## second transition state in the aqueous cleavage of the Si-Si bond of Si(OH)3-SiH3 (a cluster model of silicon) by OH⁻, 1 further explicit water, etchant at 1 mol/L, associative path; at this point: Si-Si breaks
B3LYP-D4/C-PCM results
d(Si–Si) for the bond to the leaving group: 2.938 Å
imag. freq. (abs. value): 150 1/cm

## second transition state in the aqueous oxidation of the Si-Si bond of Si(GeH3)2(OH)-SiH3 (a cluster model of SiGe) by peracetic acid, 3 further explicit waters, etchant at 1 mol/L, multistep oxidation; at this point: Si-O forms, Si-Si breaks and O-O breaks
B3LYP-D4/C-PCM results
d(Si–Si) for the bond to the leaving group: 2.399 Å
imag. freq. (abs. value): 408 1/cm